Calculated properties

HSE06 gives chromium replacing indium in bixbyite In₂O₃ (charge +1, spin 1, on the In site with 6 O at a mean 2.19 Å, about C2 symmetry, nucleus: Cr with 6 O at 1.90 to 2.12 Å, part of the defect and with the most spin) (remark: transition-metal guests' couplings missed their lab check; the orbital term is left out, and may be large) a weakest principal component of the chromium-53 hyperfine interaction of 13.4 MHz, an intermediate-magnitude principal HFCC Aii(⁵³Cr) of 31.0 MHz, a ⁵³Cr hyperfine tensor eigenvalue with the largest absolute value of 38.6 MHz and a core spin-polarisation contribution to the ⁵³Cr Fermi contact term of 59.4 MHz. HSE06 gives Ge on Si's site next to interstitial Cr in diamond cubic Si (Fd-3m) (charge +1, spin 5/2, about C2v symmetry, nucleus: Cr with 9 Si at 2.47 to 2.76 Å and 1 Ge at 2.78 Å, part of the defect and with the most spin) (remark: transition-metal guests' couplings missed their lab check; the orbital term is left out, and may be large) a weakest principal component of the chromium-53 hyperfine interaction of 17.7 MHz, an intermediate-magnitude principal HFCC Aii(⁵³Cr) of 18.0 MHz, a ⁵³Cr hyperfine tensor eigenvalue with the largest absolute value of 18.0 MHz and a core spin-polarisation contribution to the ⁵³Cr Fermi contact term of 42.7 MHz. HSE06 predicts that chromium replacing hafnium in monoclinic HfO₂ (P2₁/c, no. 14) (charge +2, spin 1, about C1 symmetry, nucleus: Cr with 6 O at 1.65 to 2.18 Å, part of the defect and with the most spin) (remark: transition-metal guests' couplings missed their lab check; a lower, rearranged state exists; the orbital term is left out, and may be large) has a weakest principal component of the chromium-53 hyperfine interaction of -0.41 MHz, an intermediate-magnitude principal HFCC Aii(⁵³Cr) of 3.71 MHz, a ⁵³Cr hyperfine tensor eigenvalue with the largest absolute value of 42.0 MHz and a core spin-polarisation contribution to the ⁵³Cr Fermi contact term of 33.0 MHz. HSE06 gives chromium replacing gallium in gallium nitride GaN (charge +1, spin 1, about C3v symmetry, nucleus: Cr with 4 N at 1.87 to 1.88 Å, part of the defect and with the most spin) (remark: transition-metal guests' couplings missed their lab check; the orbital term is left out, and may be large) a weakest principal component of the chromium-53 hyperfine interaction of 16.5 MHz, an intermediate-magnitude principal HFCC Aii(⁵³Cr) of 19.7 MHz, a ⁵³Cr hyperfine tensor eigenvalue with the largest absolute value of 19.7 MHz and a core spin-polarisation contribution to the ⁵³Cr Fermi contact term of 55.8 MHz.